compound; symmetry; functional; result
Ac2IrO6; P2_1/c; r²SCAN; "nearest-neighbour Ir–O distance 1.92 Å; nearest-neighbour Ac–O distance 2.52 Å"
strontium hafnium sulfide (SrHfS3); P2_1/m; r²SCAN; "nearest-neighbour Hf–S distance 2.38 Å; nearest-neighbour Sr–S distance 2.90 Å"
Nb2WO6; P4_2/mnm; r2SCAN+U; "nearest-neighbour Nb–O distance 2.01 Å; nearest-neighbour W–O distance 2.05 Å"
Tl2VBrCl5; Imm2; r2SCAN+U+rVV10; "nearest-neighbour V–Cl distance 2.30 Å; nearest-neighbour V–Br distance 2.51 Å; nearest-neighbour Tl–Br distance 3.40 Å; nearest-neighbour Tl–Cl distance 3.40 Å"
Y6Mg23Se; Fm-3m; r²SCAN; "nearest-neighbour Y–Se distance 2.88 Å; minimum Mg–Mg interatomic distance 2.91 Å"
ScHfNi2Sn2; P3m1; r²SCAN; "nearest-neighbour Ni–Sn distance 2.57 Å; nearest-neighbour Hf–Ni distance 2.68 Å; nearest-neighbour Sc–Ni distance 2.72 Å"
InSiPo; R-3m; r2SCAN+rVV10; "minimum Si–Si interatomic distance 2.50 Å; nearest-neighbour In–Si distance 2.58 Å; nearest-neighbour In–Po distance 2.88 Å"
Nb4Pd4Pt3; C2/m; r²SCAN; "nearest-neighbour Pd–Pt distance 2.62 Å; nearest-neighbour Nb–Pd distance 2.73 Å; minimum Nb–Nb interatomic distance 2.77 Å"
Sr7Bi3N2; Cmmm; r2SCAN+rVV10; "nearest-neighbour Sr–N distance 2.55 Å; nearest-neighbour Sr–Bi distance 3.50 Å"
Nb14MoIn; P4/mmm; r²SCAN; "minimum Nb–Nb interatomic distance 2.79 Å; nearest-neighbour Nb–Mo distance 2.81 Å; nearest-neighbour Nb–In distance 2.94 Å"
Sb3Te; Pmm2; r2SCAN+rVV10; "minimum Sb–Sb interatomic distance 2.92 Å; nearest-neighbour Sb–Te distance 3.12 Å"
Ag14ZnGe; Amm2; r²SCAN; "nearest-neighbour Ag–Zn distance 2.85 Å; nearest-neighbour Ag–Ge distance 2.86 Å; minimum Ag–Ag interatomic distance 2.87 Å"
C13H10N2O2; P-1; r2SCAN+rVV10; "nearest-neighbour H–O distance 1.03 Å; nearest-neighbour C–H distance 1.08 Å; nearest-neighbour C–N distance 1.16 Å; nearest-neighbour C–O distance 1.22 Å; minimum C–C interatomic distance 1.38 Å"
LiCa3P2H; Pnma; r²SCAN; "nearest-neighbour Li–H distance 2.02 Å; nearest-neighbour Ca–H distance 2.31 Å; nearest-neighbour Li–P distance 2.46 Å"
Mg2TaNbN4; P2/m; r²SCAN; "nearest-neighbour Ta–N distance 2.15 Å; nearest-neighbour Nb–N distance 2.18 Å; nearest-neighbour Mg–N distance 2.19 Å"
Ca4PtZn3; Pmm2; r²SCAN; "nearest-neighbour Pt–Zn distance 2.56 Å; minimum Zn–Zn interatomic distance 2.58 Å; nearest-neighbour Ca–Pt distance 3.00 Å; nearest-neighbour Ca–Zn distance 3.04 Å"
SrCaZn; P4/mmm; r²SCAN; "nearest-neighbour Ca–Zn distance 3.22 Å; nearest-neighbour Sr–Zn distance 3.31 Å"
MgAuZn4; F-43m; r²SCAN; "minimum Zn–Zn interatomic distance 2.52 Å; nearest-neighbour Au–Zn distance 2.96 Å; nearest-neighbour Mg–Zn distance 2.96 Å"
Ba2MgAg6Al; R-3m; r²SCAN; "nearest-neighbour Ag–Al distance 2.55 Å; nearest-neighbour Mg–Ag distance 2.75 Å; nearest-neighbour Ba–Ag distance 3.50 Å"
Ca2IrPd3Ge4; P-4m2; r²SCAN; "nearest-neighbour Pd–Ge distance 2.48 Å; nearest-neighbour Ir–Ge distance 2.49 Å; nearest-neighbour Ca–Pd distance 3.16 Å"
Ge2SbTe4; C2/m; r2SCAN+rVV10; "nearest-neighbour Ge–Te distance 2.82 Å; nearest-neighbour Sb–Te distance 3.03 Å"
Ca10Al6Ge9; R-3m; r²SCAN; "nearest-neighbour Al–Ge distance 2.50 Å; nearest-neighbour Ca–Ge distance 2.89 Å"
RbLa(NH2)4; C2/c; r²SCAN; "nearest-neighbour N–H distance 1.02 Å; nearest-neighbour La–N distance 2.50 Å; nearest-neighbour Rb–N distance 3.08 Å"
LaCuGa2; Cmcm; r²SCAN; "minimum Ga–Ga interatomic distance 2.55 Å; nearest-neighbour Cu–Ga distance 2.72 Å; nearest-neighbour La–Ga distance 3.07 Å"